r2SCAN+rVV10 predicts that melt-quenched amorphous Ga0.3Ge0.26Zn0.24W0.2O1.81 (remark: a learned potential made the glass) has a density of 5.143 g/cm³, an elastic modulus (E) of 61.1 GPa, a mean cation coordination number of 4.55, a mean bond distance of 1.870 angstrom and an energy of formation from the elements of -1.91 eV/atom.

r2SCAN+rVV10 gives melt-quenched amorphous As0.25Te0.21Se0.54 (remark: a learned potential made the glass) a density of 4.787 g/cm³, an elastic modulus (E) of 17.0 GPa, an average number of nearest neighbors per atom of 2.27, a mean bond distance of 2.498 angstrom and an energy of formation from the elements of 0.0216 eV/atom.

r2SCAN+rVV10 predicts that melt-quenched amorphous Ge0.42Sb0.26Se0.32 (remark: a learned potential made the glass) has a density of 5.244 g/cm³, an elastic modulus (E) of 37.9 GPa, an average number of nearest neighbors per atom of 3.18, a mean bond distance of 2.584 angstrom and an energy of formation from the elements of -0.0119 eV/atom.

r2SCAN+rVV10 predicts that melt-quenched amorphous aluminum boron lanthanum oxynitride (B/(Al+B+La) = 0.39, La/(Al+B+La) = 0.08, N/(N+O) = 0.45) (remark: a learned potential made the glass) has a density of 3.255 g/cm³, an elastic modulus (E) of 133 GPa, a mean cation coordination number of 4.01, a mean bond distance of 1.831 angstrom and an energy of formation from the elements of -2.17 eV/atom.

r2SCAN+rVV10 predicts that melt-quenched amorphous As0.07Sb0.4Se0.53 (remark: a learned potential made the glass) has a density of 5.241 g/cm³, an elastic modulus (E) of 19.3 GPa, an average number of nearest neighbors per atom of 2.57, a mean bond distance of 2.646 angstrom and an energy of formation from the elements of -0.144 eV/atom.

r2SCAN+rVV10 gives melt-quenched amorphous Ge0.18Sb0.2Se0.62 (remark: a learned potential made the glass) a density of 4.714 g/cm³, an elastic modulus (E) of 18.4 GPa, an average number of nearest neighbors per atom of 2.63, a mean bond distance of 2.506 angstrom and an energy of formation from the elements of -0.201 eV/atom.

r2SCAN+rVV10 gives melt-quenched amorphous Ag0.24S0.76 (remark: a learned potential made the glass) a density of 3.773 g/cm³, an elastic modulus (E) of 26.1 GPa, an average number of nearest neighbors per atom of 3.24, a mean bond distance of 2.404 angstrom and an energy of formation from the elements of 0.0669 eV/atom.

r2SCAN+rVV10 predicts that melt-quenched amorphous Ge0.27Te0.51Se0.22 (remark: a learned potential made the glass) has a density of 5.067 g/cm³, an elastic modulus (E) of 19.5 GPa, an average number of nearest neighbors per atom of 2.60, a mean bond distance of 2.587 angstrom and an energy of formation from the elements of -0.0166 eV/atom.

r2SCAN+rVV10 predicts that amorphous Ge40Te50Se10 (remark: a learned potential made the glass) has a density of 5.289 g/cm³, an elastic modulus (E) of 25.1 GPa, an average number of nearest neighbors per atom of 2.81, a mean bond distance of 2.633 angstrom and an energy of formation from the elements of 0.0192 eV/atom.

r2SCAN+rVV10 gives melt-quenched amorphous Si0.76Zr0.24O2 (remark: a learned potential made the glass) a density of 2.845 g/cm³, an elastic modulus (E) of 65.2 GPa, a mean cation coordination number of 4.34, a mean bond distance of 1.750 angstrom and an energy of formation from the elements of -3.09 eV/atom.

DFT-r2SCAN predicts that amorphous W71Ti16Pd13 (remark: a learned potential made the glass) has a density of 15.48 g/cm³, an average number of nearest neighbors per atom of 12.7, a mean bond distance of 2.871 angstrom and an energy of formation from the elements of 0.262 eV/atom.

r2SCAN+rVV10 gives melt-quenched amorphous Ge0.2As0.26Te0.49Se0.05 (remark: a learned potential made the glass) a density of 5.216 g/cm³, an elastic modulus (E) of 20.9 GPa, an average number of nearest neighbors per atom of 2.70, a mean bond distance of 2.601 angstrom and an energy of formation from the elements of 0.0568 eV/atom.